{"formula": "(111) surface of iridium with 25% of its fcc hollows occupied by oxygen in a 2×2 superstructure", "case": "surface Ir atom (bonded to 9 Ir, and to C of the adsorbate; 1.1 Å below the adsorbate-free surface's top heavy atom) beside intact adsorbed acetylacetone (enol), surface concentration Γ = 0.98 nm⁻²", "xc": "RPBE ΔSCF on r2SCAN+rVV10 geometries", "remark": "its lab check passed, but had no case like this; a bond of the surface opens", "core-level Ir 4f7/2 binding energy (from the Fermi level, calibrated to one measured line) [eV]": 60.44, "core-level Ir 4f7/2 binding-energy shift (relative to the substrate's own line) [eV]": -0.36}